First-principles data

compound; space group; theory; remark; magnetization M [μ_B/atom]; measured
CrO2; I-42d; r²SCAN+rVV10; -; 0.67; CrO2 (P42/mnm): saturation moment per atom 0.677 μB
MgCu2-type Pt₂Tm; -; GGA-PBE; 4f moments left out; 0.00; -